Calculated properties

- Au3InSn (space group Pmmn, no. 59): MS-B86bl near-Fermi-level density of states (DOS, window half-width ≈ 0.4 eV) 0.373 states/eV per atom
- W2Zr3 (space group Fmmm, no. 69): SOGGA near-Fermi-level density of states (DOS, window half-width ≈ 0.4 eV) 1.402 states/eV per atom
- HfIr3Ru3Sc3Zr2 (space group Imm2, no. 44): DFT-LDA near-Fermi-level density of states (DOS, window half-width ≈ 0.4 eV) 0.370 states/eV per atom
- C9RuTa17 (space group R3m, no. 160): DFT-LDA near-Fermi-level density of states (DOS, window half-width ≈ 0.4 eV) 0.357 states/eV per atom
- Nb4AlC2P (space group P-6m2): HSEsol near-Fermi-level density of states (DOS, window half-width ≈ 0.4 eV) 0.299 states/eV per atom
- Hf5N6Nb (space group R32, no. 155), neutral Nb antisite on the Hf site (site 2 of 2), periodic cell with 48 atoms: MS-B86bl near-Fermi-level density of states (DOS, window half-width ≈ 0.4 eV) 0.288 states/eV per atom
- Sc4GeSe3 (space group I4/mmm), neutral Sc interstitial, 32-atom cell: N12 near-Fermi-level density of states (DOS, window half-width ≈ 0.4 eV) 0.501 states/eV per atom
- CuPd3Zn2 (space group P4/mmm, no. 123), neutral Zn antisite on the Pd site (next to 4 Cu, 6 Pd and 4 Zn), periodic cell with 24 atoms: DFT (PBEsol) near-Fermi-level density of states (DOS, window half-width ≈ 0.4 eV) 0.332 states/eV per atom
- D03 Fe3Ga, Ge-for-Ga substitution, on 1 of 8 sublattice sites: DFT-LDA near-Fermi-level density of states (DOS, window half-width ≈ 0.4 eV) 1.083 states/eV per atom, spin polarisation of the electronic states near the Fermi level -3.88 %, cell spin magnetic moment 43.41 μ_B, largest local spin magnetic moment μ_spin 2.358 μ_B
- La2Rh4Si3Ti (space group C222, no. 21), Al-for-Si substitution (5-fold site), on 1 of 9 sublattice sites: DFT (PBEsol) near-Fermi-level density of states (DOS, window half-width ≈ 0.4 eV) 0.688 states/eV per atom
- AlO4W (space group Cmmm, no. 65), Lu-for-W substitution, on 1 of 4 sublattice sites: DFT (PBEsol) (remark: doubtful: the average over energy may be far from the value at the Fermi level itself, and can even change the other way) near-Fermi-level density of states (DOS, window half-width ≈ 0.4 eV) 0.129 states/eV per atom
- Se4Ti3 (space group P6_3/m, no. 176), Mo-for-Ti substitution, on 1 of 12 sublattice sites: DFT (PBEsol) (remark: doubtful: the average over energy may be far from the value at the Fermi level itself, and can even change the other way) near-Fermi-level density of states (DOS, window half-width ≈ 0.4 eV) 0.566 states/eV per atom
- Sc3GaO (space group P63/mmc), Al substituting for Ga, 1 in 6: HSE06 hybrid DFT near-Fermi-level density of states (DOS, window half-width ≈ 0.4 eV) 0.663 states/eV per atom
- Ba2Mg3Al (space group R-3m), neutral Mg interstitial, 24-atom cell: DFT (PBEsol) near-Fermi-level density of states (DOS, window half-width ≈ 0.4 eV) 0.723 states/eV per atom
- BaPt2Al2 (space group I4/mmm): HSE06 hybrid DFT near-Fermi-level density of states (DOS, window half-width ≈ 0.4 eV) 0.392 states/eV per atom
- C15Nb4STa16 (space group Cm, no. 8): r2SCAN meta-GGA near-Fermi-level density of states (DOS, window half-width ≈ 0.4 eV) 0.338 states/eV per atom